DFT results

| formula | symmetry | case | functional | result |
|---|---|---|---|---|
| Fe3Co3PdNi9 | Pm | neutral Fe on the Ni site (site 6 of 9), 32-atom cell | BEEF-vdW | density of states within about 0.4 eV of the Fermi level 1.007 states/eV per atom; spin polarisation near the Fermi level -63.03 %; net spin moment of the cell 40.14 μB; largest spin moment on one atom 2.796 μB |
| Ta6CrAlC4 | P-6m2 | neutral Al on the Ta site (site 1 of 3), 48-atom cell | DFT (PBEsol) | density of states within about 0.4 eV of the Fermi level 0.394 states/eV per atom |
| Pt3NiSe8 | R-3m | Cl replacing Se (next to 3 Pt), 1 in 32 | DFT (LDA) | density of states within about 0.4 eV of the Fermi level 0.301 states/eV per atom |
| La2Ir4CuSi3 | P-4m2 | neutral vacancy on the Ir sublattice (site 2 of 3), 30-atom cell | MS-B86bl | density of states within about 0.4 eV of the Fermi level 0.514 states/eV per atom |
| YGa2 | P6/mmm | - | AM05 | density of states within about 0.4 eV of the Fermi level 0.427 states/eV per atom |
| MoVS4 | C2/m | - | optB88-vdW | density of states within about 0.4 eV of the Fermi level 0.540 states/eV per atom |
| MgV4O10 | P-1 | neutral vacancy on the O sublattice (site 3 of 5), 30-atom cell | DFT (PBEsol) | density of states within about 0.4 eV of the Fermi level 0.342 states/eV per atom; spin polarisation near the Fermi level 81.53 %; net spin moment of the cell 6 μB; largest spin moment on one atom 1.058 μB |
| Sc4GeAsTe2 | P2/m | Sb substituting for As, 1 in 4 | DFT (LDA) | density of states within about 0.4 eV of the Fermi level 0.366 states/eV per atom |
| SrMg2Rh2 | I4/mmm | - | LAK | density of states within about 0.4 eV of the Fermi level 0.464 states/eV per atom |
| Cr2AgS4 | I41/amd | neutral interstitial Ag, 28-atom cell | DFT (PBEsol) | density of states within about 0.4 eV of the Fermi level 0.401 states/eV per atom; spin polarisation near the Fermi level 81.57 %; net spin moment of the cell 21.01 μB; largest spin moment on one atom 2.627 μB |
| CoAl5 | I4/mcm | neutral vacancy on the Al sublattice (9-fold site), 24-atom cell | HLE17 | density of states within about 0.4 eV of the Fermi level 0.352 states/eV per atom |
| Pd3TlH | Pm-3m | neutral Pd vacancy, 40-atom cell | DFT (r2SCAN) | density of states within about 0.4 eV of the Fermi level 0.123 states/eV per atom |